First-principles data

transition-state theory on optB88-vdW//r2SCAN+rVV10 (no better than guessing on published processes) gives the initial uptake of bis(ethylcyclopentadienyl)ruthenium after the inhibitor acetylacetone (enol) (100 Pa; a layer with a one-molecule gap in each cell wherever it stays) on bare Co(0001) vs. methylated amorphous SiO<sub>2</sub> standing in for SiOCH, σ(Si-CH<sub>3</sub>) = 2.8 nm⁻², σ(OH) = 1.4 nm⁻² (p<sub>precursor</sub> = 10 Pa) (remark: r2SCAN+rVV10 missed its lab check on sticking probabilities; first steps on ideal surfaces, not a film's selectivity; one patch of a glass that a learned potential made; the slab may have a lower form; this approach missed its lab check on selectivity; uptake on Co(0001) may be too high; uptake on SiOCH may be too high) a log10 of the uptake selectivity for Co(0001) over SiOCH (ratio of rates) at 250 °C of 13.7 and a log10 of the uptake selectivity for Co(0001) over SiOCH (ratio of rates) at 350 °C of 10.7.